Simulation summary

1. Al2Cl2Te4Zr (space group P-3m1, No. 164), element: Te: r2SCAN, with a core hole average Te 3d5/2 binding energy (core-hole method) 572.60 eV, range of Te 3d5/2 core-level binding energies across sites 0.69 eV